Computed values

| Formula | Symmetry | System | Method | Remark | Result |
|---|---|---|---|---|---|
| tetragonal InCdKAs2 | I-4m2, no. 119 | - | HSE06 | - | calculated min. direct gap 0.53 eV |
| tetragonal ordered Sn0.1Ge0.8Si0.1 | I-4m2, no. 119 | spin-restricted | r²SCAN | - | D_calc 5.11 g/cc; crystal binding energy relative to isolated atoms 3.86 eV per atom |
| cubic Tc4Cu3O12 | Im-3, no. 204 | spin-restricted | r²SCAN | - | elastic shear modulus 109 GPa; Young's modulus E 285 GPa |
| trigonal Li2TeCl6 | P-31m, no. 162 | - | HSE06 | - | calculated band gap 3.32 eV |
| CrO | Pm-3m | - | r²SCAN+U | the magnetic order is undecided | magnetic moment 0.00 μB per atom |
| orthorhombic LaCa2H7 | Imm2, no. 44 | - | r²SCANh | - | magnetic moment 0.00 μB per atom |
| LuHf2TaO8 | P2 | - | r²SCAN | - | formation energy from the elements -3.61 eV per atom |
| cubic LiCsS | P2_13, no. 198 | - | r²SCAN | - | calculated band gap 3.65 eV |
| hexagonal GaKGe | P-6m2, no. 187 | - | r²SCAN | - | formation energy from the elements -0.29 eV per atom |
| monoclinic H4POCl | Cm, no. 8 | - | r²SCAN+D4 | - | D_calc 1.49 g/cc; ΔE vs. competing phases 130 meV/atom |
| cubic ordered PdIn0.5Ga0.5 | Fm-3m, no. 225 | - | r²SCAN | - | formation energy from the elements -0.52 eV per atom |
| HgSiO2 | Fd-3m | - | r²SCAN | - | calculated band gap 1.66 eV |
| tetragonal AcBaTeF3 | P4/nmm, no. 129 | - | r²SCAN+rVV10 | - | formation energy from the elements -3.66 eV per atom |
| monoclinic Sn3Cs4I2Br10 | C2/m, no. 12 | gap: HSE06, wavelength: 1550, thickness: 500 | r²SCAN+rVV10 with independent particles and HSE06's gap | - | spread in the absorption edge across light polarizations 0.13 eV; optical absorption coefficient α at 1550 nm 10.63 per μm; theoretical maximum solar cell efficiency for a film 500 nm thick 16.5 %; IPA optical dielectric constant 8.02 |
| ThFe12 | Cmmm | - | r²SCAN | - | magnetic moment 2.35 μB per atom |
| tetragonal AgRbSe | P4/nmm, no. 129 | - | r²SCAN+rVV10 | - | calculated band gap 0.92 eV |